First-principles data

We ran TASK on Na2CaSnCl6 in R3 (remark: doubtful) and found that its me* is 4.93 m_e.